First-principles data

We ran hybrid DFT (HSE06) on the O-site N dopant in a-InGaZnO4 (270 K/ps quench) (relative to half a molecule each of N2 and O2, electron chemical potential at the CBM, O site with original nearest neighbours Ga at 1.90, 2.04 Å and In at 2.12, 2.30 Å) (remark: a learned potential made the glass; not checked against measurements, and a related check on crystals missed; one site in one model) and found that its formation energy (charge +1) is 5.18 eV and its formation energy (charge -1) is 4.02 eV.
When adsorbed CHCHO on Co(0001) is calculated with RPBE//rev-vdW-DF2 (remark: the same calculation in rev-vdW-DF2 missed its lab check), the formation energy (against CH4(g), H2O(g) and H2(g)) is 3.50 eV.
We ran rev-vdW-DF2 on Al(CH2CHCH2)I/NiAl(110) with mixed Al/Ni termination (remark: this method missed its lab check) and found that its formation energy (against Al(s), CH4(g), HI(g) and H2(g)) is 0.68 eV.
We ran r²SCAN+rVV10//rev-vdW-DF2 on surface-bound CH3C(CH)(CH2)NH2 on (001)-oriented, Mo/N-terminated beta-phase Mo2N (remark: the same calculation in rev-vdW-DF2 missed its lab check) and found that its formation energy (against CH4(g), NH3(g) and H2(g)) is 2.14 eV.
When CHCHCCCH adsorbed on Co/Si-terminated CoSi(100) precovered with 16.2 Si per nm² (1.17 nm² cell) is calculated with optB88-vdW//rev-vdW-DF2 (remark: the same calculation in rev-vdW-DF2 missed its lab check on clean surfaces; the surface itself rearranges; the layer rearranges into a lower form than its reference; an adsorbed state may be short-lived; the layer is metastable), the formation energy (against CH4(g) and H2(g)) is 5.86 eV and the change in adsorption energy from the clean surface (positive if weaker) is -0.50 eV.
We ran optB88-vdW//rev-vdW-DF2 on a single Mo atom bound to the Si-terminated tetragonal MoSi2(112) slab already carrying 12.1 F adatoms per nm² (surface cell area 1.24 nm²) (remark: the same calculation in rev-vdW-DF2 missed its lab check on clean surfaces; the surface itself rearranges; an adsorbed atom has sunk below the surface; may include a further rebuilding of the surface) and found that its formation energy (against Mo(s)) is 1.07 eV and its change in adsorption energy from the clean surface (positive if weaker) is 0.36 eV.
We ran DFT (r2SCAN) on interstitial O in amorphous In-Zn oxide (In:Zn = 5:1) (at a site where it rests at charge 0 as a peroxide ion, with O bonded to Zn at 1.98 Å, Zn at 2.05 Å, In at 2.22 Å, and O bonded to Zn at 2.01 Å, In at 2.42 Å, In at 2.44 Å, Fermi level at the conduction band minimum, against ½O2) (remark: a learned potential made the glass; not checked against measurements, and a related check on crystals missed; one site in one model) and found that its formation energy (charge 0) is 0.46 eV.
When SiFN(CH3)2 adsorbed on Ru/Si-terminated CsCl-type RuSi(110) is calculated with optB88-vdW//rev-vdW-DF2 (remark: the same calculation in rev-vdW-DF2 missed its lab check), the formation energy (against CH4(g), NH3(g), SiH4(g), HF(g) and H2(g)) is -1.28 eV.
We ran optB88-vdW//rev-vdW-DF2 on SiH2Cl adsorbed on Si-terminated tetragonal WSi2(112) (remark: the same calculation in rev-vdW-DF2 missed its lab check) and found that its formation energy (against SiH4(g), HCl(g) and H2(g)) is -1.76 eV.
We ran DD-PBE0 on interstitial O in amorphous In-Ga-Zn oxide (In:Ga:Zn = 1:3:6) (at a site where it rests at charge 0 as a peroxide ion, with O bonded to Zn at 1.92 Å, Zn at 1.95 Å, Zn at 2.24 Å, and O bonded to Zn at 1.98 Å, Zn at 2.10 Å, Fermi level at the conduction band minimum, against ½O2) (remark: a learned potential made the glass; not checked against measurements, and a related check on crystals missed; one site in one model; includes a lasting rearrangement of the glass) and found that its formation energy (charge -2) is -1.88 eV.
We ran RPBE//rev-vdW-DF2 on adsorbed CC(O)O on Rh(211) (remark: the same calculation in rev-vdW-DF2 missed its lab check) and found that its formation energy (against CH4(g), H2O(g) and H2(g)) is 3.76 eV.
When SiHF* on Si-terminated CoSi2(111) is calculated with RPBE//rev-vdW-DF2 (remark: the same calculation in rev-vdW-DF2 missed its lab check), the formation energy (against HF(g), SiH4(g) and H2(g)) is -1.49 eV.